Computed values

## AgCl3Fe [Cmcm]
r2SCAN results
formation energy: -0.88 eV/atom

## LiMgPdSb [F-43m]
PBE results
formation energy: -0.47 eV/atom

## VNi2Ru [P4/mmm]
r2SCAN results
formation energy: -0.21 eV/atom

## KAgBeF5 [C2/c]
r2SCAN results
formation energy: -2.58 eV/atom

## Co3Ga3H2Zr3 [P-62m]
r2SCAN results
formation energy: -0.52 eV/atom

## Br3SbXe [I213]
r2SCAN+rVV10 results
formation energy: -0.56 eV/atom

## CuGaTe4Zn2 [I-42m]
HSE06 results
formation energy: -0.52 eV/atom

## B3HNaNb [Cmcm]
r2SCAN results
formation energy: -0.47 eV/atom